[r2SCAN] copper (Cu) [No. 225], in tension along [100], other stresses relaxed (remark: past the first instability in r2SCAN): length of the most stretched Cu–Cu bond at 10% tensile strain = 2.618 Å, length of the most stretched Cu–Cu bond at 12.5% tensile strain = 2.644 Å, length of the most stretched Cu–Cu bond at 15% tensile strain = 2.673 Å, length of the most stretched Cu–Cu bond at 17.5% tensile strain = 2.704 Å, length of the most stretched Cu–Cu bond at 20% tensile strain = 2.734 Å, length of the most stretched Cu–Cu bond at 22.5% tensile strain = 2.766 Å